DFT results

When a Zr atom (in C8H24N4Zr; bonded to 4 N, and to 2 F of the surface) of reacted Zr(NMe2)4 (split into C4H12F2N2Zr (with F2 from the slab, with no bond to the surface) and 2 × C2H6N (on Si)) on Si(100)-(2×1), with one F on each dimer atom (coverage 0.85 per nm²) is calculated with HSE06 ΔSCF on r²SCAN+rVV10 geometries (remark: its lab check passed, but had no case like this; its calibration, in a metal, may not carry over; other products may be lower; less sure for a transition metal in a compound), the core-level Zr 3d5/2 binding energy (from the vacuum level of the adsorbate-free surface, calibrated to one measured line) is 186.75 eV.
We ran r²SCAN+rVV10 on wurtzite ZnO co-doped with Na (25% of cation sites) and In (25% of cation sites) (zero stress, one Zn24Na12In12O48 SQS supercell, coherent switching path through the planar layered-hexagonal structure) (remark: the band's highest image may be no saddle) and found that its volume per cation site (at the transition state) is 25.21 Å³, its c/a ratio (at the transition state) is 1.252 and its calculated band gap (at the transition state) is 0.44 eV.